DFT results

5-atom indium cluster supported on bare β-Si₃N₄(0001), lowest heaped or upright form / r2SCAN+rVV10 (remark: the heaped form may be barely stable, or a saddle; the surface is metastable, as it has a lower form) / shortest In-In distance in the cluster 2.80 Å / shortest adsorbate–N(surface) distance 2.19 Å / cluster net charge from Bader analysis 2.40 e / net spin magnetisation of the cluster by Hirshfeld partitioning 0.5 μB / cluster–substrate binding energy excluding the relaxation of the detached cluster (positive = bound) 10.21 eV
a 4-atom In cluster on monolayer MoSe2, lowest flat-lying form / r2SCAN+rVV10 / shortest In-In distance in the cluster 2.98 Å / shortest adsorbate–Se(surface) distance 2.85 Å / cluster net charge from Bader analysis 0.63 e / net spin magnetisation of the cluster by Hirshfeld partitioning 0.0 μB / cluster–substrate binding energy excluding the relaxation of the detached cluster (positive = bound) 1.96 eV